Calculated properties

Within r2SCAN+U, Ni3Co3Te2O16 [Cm] is found to have a net magnetic moment μ of 0.04 Bohr magnetons per atom.
Within r²SCAN, tetragonal Zn2Co2Ge [P4/mbm] is found to have a net magnetic moment μ of 0.00 Bohr magnetons per atom.
Within r²SCAN, trigonal Np2MgBa3O9 [P-3m1] is found to have a net magnetic moment μ of 0.00 Bohr magnetons per atom.
Within r2SCAN+U, cubic SnPuRa2O6 [Fm-3m] is found to have a net magnetic moment μ of 0.40 Bohr magnetons per atom.
low-temperature Sn2Co3 was studied in r²SCAN, where its net magnetic moment μ equals 0.84 Bohr magnetons per atom.
Within r²SCAN, monoclinic TiGd2O5 [P21/c] is found to have a net magnetic moment μ of 0.00 Bohr magnetons per atom.
Within r²SCAN, tetragonal V2Hf [I4/mmm] is found to have a net magnetic moment μ of 0.00 Bohr magnetons per atom.
Within r2SCAN+rVV10, trigonal PuFr2Br6 [P-3m1] is found to have a net magnetic moment μ of 0.00 Bohr magnetons per atom.
monoclinic Co2RbCl6 [C2/c] was studied in r2SCAN+U+rVV10, where its net magnetic moment μ equals 0.00 Bohr magnetons per atom.
Within r²SCAN, triclinic Ba7AgB6O18 [P-1] is found to have a net magnetic moment μ of 0.03 Bohr magnetons per atom.
CuTeF6 [P-1] was studied in r2SCAN+U, where its net magnetic moment μ equals 0.00 Bohr magnetons per atom.
Within r2SCAN+U, orthorhombic CoAgRb2O4 [Amm2] is found to have a net magnetic moment μ of 0.00 Bohr magnetons per atom.